Compound & Symmetry & System & Theory & Remark & Result \\
\hline
ZrTiSe₄ & P2/m & selenium-site bismuth (next to 2 Ti and 1 Zr), 6.25% Bi & DFT (LDA) & - & average DOS within approximately ±0.4 eV of the Fermi level 0.420 states/eV per atom \\
PtPd₆Au₂ & C2/m & - & EAM (force field) & - & min. optical phonon freq. at Γ (imag. as negative) 61.84 cm-1 \\
RhBiS₂ & R3̄m & sulfur-site chlorine, 1 in 14 & optPBE-vdW & - & average DOS within approximately ±0.4 eV of the Fermi level 0.257 states/eV per atom \\
Sr₂CuS₂O & Immm & - & MS-PBEl & doubtful: it includes the strain energy of another functional's geometry & enthalpy of formation -1.59 eV atom⁻¹ \\